First-principles data

Q: What does PBEsol give for Fe9Co5Ni2 [P4/mmm, #123] (-3.6% strain along the [100] axis, no transverse cell relaxation)?
A: The average nearest-neighbor distance ⟨dNN⟩ is 2.395 Å, the minimum distance from Fe to its nearest neighbors is 2.391 Å and the longest Fe bond length in the first coordination shell is 2.407 Å.

Task: estimate the r2SCAN result for Fe3NiO [Pm-3m, #221].
Answer: Fermi-level density of states 0.773 states/eV per atom, spin polarization around the Fermi energy -80.34 % and maximum local spin moment 2.572 Bohr magnetons

Task: estimate the PET-OMat-S+D3(BJ) (machine-learned potential) result for HfGe2TiO8 [Pmm2, #25].
Answer: volume 11.2 Å³ per atom

Task: estimate the LDA result for Sc2In2Al3N7 [R3m] (+3% biaxial strain in the (0001) plane).
Answer: orientationally averaged effective hole mass (harmonic average) 0.635 m_0

Q: What does PBEsol give for ZnPbSTe [R3m, #160] (remark: without LO-TO splitting)?
A: The highest-frequency Γ mode without LO–TO splitting is 229 1/cm.

Q: What does PBE give for W4GeSi7 [Pm, #6]?
A: The minimum distance from Ge to its nearest neighbors is 2.643 Å and the longest Ge bond length in the first coordination shell is 2.678 Å.

Q: What does PBE+D3(BJ) give for Ag2In3 [P-3m1, #164]?
A: The theoretical band gap Eg is 0.00 eV.

Task: estimate the PBE result for Sc2AgCu [P4mm, #99] (at the lattice parameters of Ti2AgCu).
Answer: density of states within about 0.2 eV of the Fermi energy 0.940 states/eV per atom and average vF 1.712 10⁵ m/s